Calculated properties

At the DFT-r2SCAN level, the (100) surface of CaGa2Sn (space group Pnma) (10.7 Å film) shows an average distance from each atom to its closest neighbor of 2.771 Å, a separation of the film's two opposite outermost atomic planes of 9.454 Å and a min. internuclear distance of 2.494 Å.
According to r²SCAN+SOC, Ca$_{3}$Pt$_{4}$Ga$_{2}$(1 1 0) surface (space group C2/m) (7.8 Å thin film) (remark: doubtful) has a density of states N(E) averaged over approximately E$_{F}$ ± 0.2 eV of 0.431 states/eV per atom.
At the DFT-PBEsol level, a neutral B interstitial ($\mathrm{B_{i}}$) in TaMo$_{2}$RuGe$_{8}$ (space group Pm) (simulation box of 24 atoms) shows a density of states N(E) averaged over approximately E$_{F}$ ± 0.4 eV of 0.314 states/eV per atom.
According to HSEsol, Rb$_{2}$NaAs(10$\bar{1}$0) surface (space group P6$_{3}$/mmc) (9.3 Å thin film) has a theoretical direct band gap of 0.331 eV.
At the DFT-r2SCAN level, the (11-20) surface of Ti4C3O (space group R-3m) (4.6 Å film) shows an average distance from each atom to its closest neighbor of 2.061 Å, a separation of the film's two opposite outermost atomic planes of 3.136 Å and a min. internuclear distance of 2.004 Å.
At the DFT (LDA) level, Sc$_{5}$Co$_{2}$In$_{4}$ (space group Pbam) (remark: doubtful: it includes the strain energy of another functional's geometry) shows a formation energy of -0.5 eV atom⁻¹.
According to DFT-r2SCAN, substitutional Au on the Ru site ($\mathrm{Au_{Ru}}$) (next to 3 Ir and 9 Ru) in Ru$_{3}$Ir (space group P$\bar{6}$m2) (1 out of 27) has an a-axis length of 2.717 Å, a lattice parameter c of 8.618 Å, a ⟨d$_{NN}$⟩ (dopant site, 12-fold coordination) of 2.742 Å and a relative change in volume per atom of 0.769 %.
At the HISS level, the (001) surface of Sc5Bi4Se (space group I4/mmm) (14.6 Å film) shows a density of states N(E) averaged over approximately E$_{F}$ ± 0.2 eV of 0.190 states/eV per atom.